DFT results

Crystal  Symmetry  System  Functional  Remark  Result  observed
orthorhombic Cs2Li2HfS4  C222  -  PET-MAD-S 1.6 (machine-learned potential)  -  min. optical phonon freq. at Γ (imag. as negative) 25.09 cm^-1  -
orthorhombic ordered Ga0.5Al0.5P0.5As0.5  Pmm2  -  M06-HF  -  calculated electronic band gap 5.66 eV  -
rhombohedral Rh2Cu3  R-3m  -  DFT (r2SCAN)  -  bulk elastic modulus 202 GPa  -
monoclinic ordered Mg0.5Cd0.5GeAs2  C2  chemically ordered, I-4  hybrid DFT (HSE06)  -  lattice parameter a 8.449 angstrom; unit-cell parameter b 11.20 angstrom; lattice parameter c 5.975 angstrom; crystal density 4.831 g/cm3; mean nearest-neighbour (NN) spacing 2.489 angstrom  -
monoclinic TiNbW2C3  Cm  -  PET-OMat-S (machine-learned potential)  -  volume 11.8 Å3/atom  -
orthorhombic ordered Rb3OCl0.5Br0.5  Cmmm  in the K6O2ClBr lattice  WC  -  calculated minimum direct band gap 0.680 eV  -
monoclinic Hf2SnSe6  C2/m  -  hybrid DFT (HSE06)  doubtful: it includes the strain energy of another functional's geometry  heat of formation -1.12 eV atom⁻¹  -
rhombohedral ordered Ge0.5Si3Sn0.5C3  R3m  -  SevenNet-0 (machine-learned potential)  -  heat of formation 0.10 eV atom⁻¹  -
triclinic C20H10F8O4  P-1  -  r2SCAN+D3(BJ)  -  direction-averaged hole mass mh (harmonic mean) 2.963 m₀  -
rhombohedral Sn2Mn3S3Se2  R3m  -  DFT-PBEsol  -  total magnetic moment per atom 1.31 μB/atom  -
gamma-InSe  R3m  -1.2% biaxial strain in the (10-10) plane  GW (G0W0 from r2SCAN)  -  calculated electronic band gap 1.38 eV  unstrained InSe (rhombohedral, R3m): band gap 1.32 eV (indirect)
high-temperature cubic Ni3Sn  -  -  DFT (r2SCAN)  -  crystal density 9.680 g/cm3; mean nearest-neighbour (NN) spacing 2.542 angstrom; lattice parameter a 5.870 angstrom; mean Ni-site bond distance (CN = 8) 2.542 angstrom  a = 5.98 Å (Fe3Al type (D0_3))
trigonal ordered Hf0.5Zr0.5SeTe  P-3m1  -  rev-vdW-DF2  -  crystal density 6.918 g/cm3; mean nearest-neighbour (NN) spacing 2.791 angstrom; lattice parameter a 3.830 angstrom; lattice parameter c 12.90 angstrom; mean Zr-site bond distance (CN = 6) 2.713 angstrom  -
monoclinic ordered GaSe0.5S0.5  P2/m  uniaxial strain ε = +0.5% along [010]  AK13  -  direction-averaged hole mass mh (harmonic mean) 0.804 m₀  -
PdPt2Al  P4/mmm  -  DFT (r2SCAN)  -  N(E) within ~0.2 eV of EF 0.729 states/eV per atom; average Fermi velocity 3.976 10⁵ m/s; G_Hill 84.35 GPa; polycrystalline Young's modulus (Hill) 225.0 GPa; C11 306.6 GPa; C12 188.8 GPa  -
monoclinic Y4SnWS2  P2/m  -  PET-OMAD-S (machine-learned potential)  -  G_Hill 30.01 GPa; polycrystalline Young's modulus (Hill) 80.30 GPa; ν_VRH 0.338; isotropic aggregate VP 4.300 km s⁻¹; transverse acoustic velocity vT in polycrystalline form 2.127 km s⁻¹; elastic-constant Debye temperature TD 251.4 K  -
O3-NaScO2  R-3m  [0001]–[1-100] shear strain: +6.75%  TASK  -  E_onset (α = 10 μm⁻¹) 5.980 eV; R(589 nm) 8.344 %; refractive index n (λ = 589 nm) 1.812; imaginary part of the refractive index at 589 nm 0.000; refractive index n (λ = 193 nm) 2.418; imaginary part of the refractive index at 193 nm 1.104  -
trigonal BaCdIrZn6  P3m1  -  DFT (r2SCAN)  -  volume 18.7 Å3/atom  -
Sc2MnRh3  Cmmm  -  DFT-PBEsol  -  N(E) within ~0.2 eV of EF 0.329 states/eV per atom; spin polarization around the Fermi energy 30.60 %; largest atomic spin magnetic moment 3.690 Bohr magnetons  -
wurtzite magnesium telluride  -  uniaxial strain ε = -4.5% along [11-20]  MS0  -  effective mass of electrons 0.20 m₀  -
orthorhombic Sr2TaNO3  Immm  -  DFT (r2SCAN)  doubtful  direction-averaged hole mass mh (harmonic mean) 0.362 m₀  -
rhombohedral USn  R-3m  +2.4% strain along [0001], no Poisson relaxation  DFT-PBEsol  -  min. optical phonon freq. at Γ (imag. as negative) 54.81 cm^-1  -
monoclinic yttrium disulfide  P2_1/c  -  r2SCANh  -  volume 20.2 Å3/atom  -
KErO2  R-3m  +1.6% uniaxial strain along [0001], other dimensions held  DFT-PBEsol  doubtful: the cells may be in different spin or electronic states, so their differences needn't come from the stated change  largest atomic spin magnetic moment 2.852 Bohr magnetons; energy relative to the unstrained structure -29.08 meV/atom; uniaxial stress (tension positive) 2.313 GPa  -